First-principles data

An inhibitor layer of C6H6 (bound by C6H6 → C6H6*) on clean (0001) surface of ruthenium (lateral cell area: 1.57 nm²) was studied in optB88-vdW//r²SCAN+rVV10 (remark: r2SCAN+rVV10 missed its lab check on layers' densities and losses), where its θ_sat, until sites run out or further molecules gain over 1.2 eV less than the first equals 2.5 molecules per nm².
An inhibitor layer of chlorotrimethylsilane (bound by SiMe3Cl + H* → SiC3H9* + HCl) on a-HfO2 slab with 6.7 surface OH per nm² (lateral cell area: 1.19 nm²) was studied in ωB97M-V//r²SCAN+rVV10 (remark: r2SCAN+rVV10 missed its lab check on layers' densities and losses; one patch of a glass that a learned potential made), where its θ_sat, until sites run out or further molecules gain over 0.5 eV less than the first equals 3.3 molecules per nm².
Within HSE06-D3(BJ)//r²SCAN+rVV10, an inhibitor layer of acetic acid (bound by AcOH + OH* → C2H3O2* + H2O) on a-TiO2 slab with 4.1 surface OH per nm² (lateral cell area: 1.46 nm²) (remark: r2SCAN+rVV10 missed its lab check on layers' densities and losses; one patch of a glass that a learned potential made) is found to have a θ_sat, until sites run out or further molecules gain over 1.0 eV less than the first of 4.1 molecules per nm².
Within RPBE//r²SCAN+rVV10, an inhibitor layer of aniline (bound by aniline → aniline*) on clean (111) surface of platinum (lateral cell area: 1.67 nm²) (remark: r2SCAN+rVV10 missed its lab check on layers' densities and losses) is found to have a θ_sat, until sites run out or further molecules gain over 1.0 eV less than the first of 2.4 molecules per nm².
Within r²SCAN+rVV10, an inhibitor layer of hexamethyldisilazane (bound by SiMe3(NHSiMe3) → Si2C6H18N* + ½ H2) on bare Cu(111) (1.48 nm² cell) (remark: this method missed its lab check on layers' densities and losses; the full layer is unfavourable at 200 °C and 100 Pa; this layer may not form) is found to have a θ_sat, until sites run out or further molecules gain over 0.5 eV less than the first of 2.7 molecules per nm².
Within HSE06-D3(BJ)//r²SCAN+rVV10, an inhibitor layer of hexanethiol (bound by HexSH + OH* → C6H13S* + H2O) on a-Al2O3 slab with 7.2 surface OH per nm² (lateral cell area: 1.11 nm²) (remark: r2SCAN+rVV10 missed its lab check on layers' densities and losses; one patch of a glass that a learned potential made; the slab has a lower form) is found to have a θ_sat, until sites run out or further molecules gain over 0.5 eV less than the first of 4.5 molecules per nm².
Within HSE06-D3(BJ)//r²SCAN+rVV10, an inhibitor layer of butylamine (bound by BuNH2 + OH* → C4H10N* + H2O) on methyl-terminated amorphous SiO2 with residual OH (2.8 Si-CH3 and 1.4 OH per nm²), a model of SiOCH (lateral cell area: 1.45 nm²) (remark: r2SCAN+rVV10 missed its lab check on layers' densities and losses; another form might fill its gaps; one patch of a glass that a learned potential made; the slab may have a lower form; this layer may not form) is found to have a θ_sat, until sites run out or further molecules gain over 0.6 eV less than the first of 0.7 molecules per nm².
An inhibitor layer of butanethiol (bound by BuSH + OH* → C4H9S* + H2O) on a-Ta2O5 slab with 4.7 surface OH per nm² (lateral cell area: 1.27 nm²) was studied in HSE06-D3(BJ)//r²SCAN+rVV10 (remark: r2SCAN+rVV10 missed its lab check on layers' densities and losses; one patch of a glass that a learned potential made; the full layer is unfavourable at 200 °C and 100 Pa; the slab has a lower form), where its θ_sat, until sites run out or further molecules gain over 0.6 eV less than the first equals 3.1 molecules per nm².
Within r²SCAN+rVV10, an inhibitor layer of 1,3-dimethylimidazol-2-ylidene (bound by IMe → C5H7N2* + ½ H2) on clean (110) surface of molybdenum (lateral cell area: 1.54 nm²) (remark: this method missed its lab check on layers' densities and losses) is found to have a θ_sat, until sites run out or further molecules gain over 2.0 eV less than the first of 2.6 molecules per nm².
Within rev-vdW-DF2//r²SCAN+rVV10, an inhibitor layer of (dimethylamino)trimethylsilane (bound by SiMe3(NMe2) + H* → SiC3H9* + C2H7N) on amorphous Si2N2O (1.7 NH2/nm², 3.4 OH/nm², 3.4 NH/nm²) (lateral cell area: 1.18 nm²) (remark: r2SCAN+rVV10 missed its lab check on layers' densities and losses; one patch of a glass that a learned potential made; the slab has a lower form) is found to have a θ_sat, until sites run out or further molecules gain over 0.6 eV less than the first of 2.5 molecules per nm².
Within RPBE//r²SCAN+rVV10, an inhibitor layer of butanal (bound by butanal → C4H7O* + H*) on bare C54-TiSi2(001) (1.57 nm² cell) (remark: r2SCAN+rVV10 missed its lab check on layers' densities and losses; the slab has a lower form) is found to have a θ_sat, until sites run out or further molecules gain over 1.4 eV less than the first of 3.2 molecules per nm².
Within RPBE//r²SCAN+rVV10, an inhibitor layer of diethyl sulfide (bound by Et2S → C2H5S* + C2H5*) on clean (110) surface of tungsten (lateral cell area: 1.48 nm²) (remark: r2SCAN+rVV10 missed its lab check on layers' densities and losses) is found to have a θ_sat, until sites run out or further molecules gain over 2.0 eV less than the first of 2.7 molecules per nm².